First-principles data

As measured, unstrained SnO2 (rutile, P42/mnm) has a band gap of 3.6 eV (single crystal). We ran PBE0@PBE on stannic oxide (#5) (ε_biax = +2% in the (001) plane, all other strains zero) and found that its calculated band gap is 4.66 eV.
We ran PBE0 on ordered PbZr0.5Ti0.5O3 (#25) and found that its calculated band gap is 4.31 eV.
When NiO3Zn2 (#164) is calculated with PBE+U, the calculated band gap is 1.34 eV.
When ZrSi2C2Sn (Imm2) is calculated with PBE, the calculated band gap is 0.00 eV.